Computed values

LaNbSe4 in P2 was studied in r²SCAN+rVV10, where its V/N equals 24 Å^3/atom.

Within r²SCAN, Sc2Se3 in Fddd is found to have a crystal density of 4.47 g/cm³, an energy relative to competing phases of -100 meV per atom and a cohesive energy (E_coh) of 5.10 eV per atom. Experimentally, it has a density of 4.55 g/cm³ (Sc2S3 type, orthorhombic, 298 K) and a cohesive energy of 4.91 eV per atom (heats of formation).

Within r²SCAN+U, MgMoO3 in Cmcm is found to have a bulk modulus K of 165 GPa.

Sr5CoP4 in Cmmm was studied in r²SCAN, where its largest site-resolved magnetic moment equals 1.56 μB, its net magnetization equals 0.00 T and its ferromagnetic stabilization energy relative to the lowest competing magnetic order equals -146.9 meV per magnetic atom.

Within r²SCAN, VCr3Ru4Pt3Be3 in Pmm2 (remark: the magnetic order is undecided) is found to have a largest site-resolved magnetic moment of 1.87 μB, a net magnetization of 0.15 T, an absolute DOS spin polarization at E_F of 23 % and a ferromagnetic stabilization energy relative to the lowest competing magnetic order of -36 meV per magnetic atom.

TiCoGe in Pnma (double counting: fixed, bands: pbesol, kelvin: 600) was studied in PBEsol+DMFT at 600 K with a fixed double counting, paramagnetic, where its computed paramagnetic-phase band gap from dynamical mean-field theory equals 0.0 eV, its DMFT mass enhancement equals 1.40, its Sommerfeld constant per formula unit calculated within DMFT equals 9.5 mJ/(mol K²), its largest long-lived local moment along one axis in paramagnetic DMFT equals 0.20 μB and its largest DMFT instantaneous on-site magnetic moment (z component) equals 1.62 μB.

NbMnAuSnSi in C2/m was studied in r²SCAN (remark: the magnetic order is undecided), where its largest site-resolved magnetic moment equals 3.65 μB, its net magnetization equals 0.30 T, its absolute DOS spin polarization at E_F equals 17 % and its ferromagnetic stabilization energy relative to the lowest competing magnetic order equals 0.0 meV per magnetic atom.

Within r²SCAN+U, AgV2O5 in C2/m is found to have a ΔH_f of -2.0 eV per atom.